the reaction C2H2* → 2 CH* on Rh(111) precovered with 11.9 O per nm², 1.01 nm² cell / rev-vdW-DF2 (remark: not checked against measurements; the layer rearranges into a higher form than its reference, and a lower one may exist) / reaction energy for separately adsorbed reactants and products: 0.09 eV
conversion of C6H6* and O* to OH* and cyclic CCHCHCHCHCH* on molybdenum (321) / r2SCAN+rVV10//rev-vdW-DF2 (remark: not checked against measurements) / reaction energy for separately adsorbed reactants and products: 0.63 eV
otherwise unpassivated Si(001)-(2×1), reaction Cl* + H* → HCl(g) (recombinative desorption) at facing atoms of two dimer rows (Si-Cl and Si-H), in-plane supercell area 2.36 nm² / rev-vdW-DF2//r2SCAN+rVV10 (remark: not checked against measurements; a state with two lone dangling bonds may have a lower, spin-polarized form) / reaction energy ΔE_r to the isolated products: 2.28 eV / pre-desorption reaction energy (to adsorbed products): 1.87 eV / desorption energy E_des (gaseous product): 0.41 eV
elementary step CH3C* → CH2C* + H* on the Ni-terminated (100) surface of δ-Ni2Si (axes b < a < c) / optB88-vdW//rev-vdW-DF2 (remark: not checked against measurements) / reaction energy for separately adsorbed reactants and products: 0.08 eV
rearrangement of Ti(NH3)Cl3* into Ti(HCl)(NH2)Cl2* on the N/Ti termination of TiN(100) / rev-vdW-DF2 (remark: this method puts whole depositions too far uphill) / reaction energy for separately adsorbed reactants and products: 1.31 eV
reaction Ru(CH3CH)Cp(CO)2* → RuCp(CO)2* + CH3CH* on Ru(10-11) / optB88-vdW//rev-vdW-DF2 (remark: this method puts whole depositions too far uphill) / reaction energy for separately adsorbed reactants and products: -0.51 eV
a-HfO2 with a surface OH coverage of 6.7 per nm², reaction O-H* + Ru(tmm)(CO)3 → O-Ru(CO)3(tmm·H)* (Ru(tmm)(CO)3 = tricarbonyl(trimethylenemethane)ruthenium) at a full inhibitor layer of butylphosphonic acid (bound by BuPO3H2 + OH* → PC4H10O3* + H2O; 3.3 per nm²), less one molecule per cell,, in-plane cell area 1.19 nm² / r2SCAN+rVV10 (remark: not checked against measurements; a product has no bond to the surface, and might desorb; one patch of a glass that a learned potential made) / E(adsorbed products) − E(separated reactants): -0.48 eV
Si2H6* → 2 SiH3* on Si-terminated NiSi2(111) / optB88-vdW//rev-vdW-DF2 (remark: not checked against measurements) / reaction energy for separately adsorbed reactants and products: -1.03 eV